r2SCAN+rVV10 gives C5H8LiNO4 [P212121] an O–H nearest-neighbor distance of 0.98 Å, a N–H nearest-neighbor distance of 1.02 Å, a C–H nearest-neighbor distance of 1.09 Å, a C–O nearest-neighbor distance of 1.25 Å and a Li–O nearest-neighbor distance of 1.87 Å.